First-principles data

At the optB88-vdW level, Tl3H2F in Immm (1.5 GPa) (remark: without LO-TO splitting) shows a highest Γ-point phonon frequency of 509 cm^-1. According to PET-MAD-S 1.6 (machine-learned potential), MgAg2Al2 in C2/m (remark: without LO-TO splitting) has a highest Γ-point phonon frequency of 345 cm^-1.